r2SCAN ΔSCF on r2SCAN+rVV10 geometries gives a Ru atom (bonded to H and 6 C, and to 3 Ru of the surface) of intact adsorbed RuCp2 on bare Ru(0001) (coverage 0.99 per nm²) (remark: its lab check passed, but had no case like this; partly dissociated, with a bond stretched by over 18%; less sure for a transition metal in a compound) a BE(Ru 3d5/2) relative to the Fermi edge with single-line experimental calibration of 279.91 eV, a ΔEB(Ru 3d5/2) relative to the substrate line of -0.09 eV, a ΔBE_initial(Ru 3d5/2) vs. substrate peak of -0.11 eV and a relaxation contribution to the Ru 3d5/2 chemical shift with respect to the substrate peak of 0.02 eV.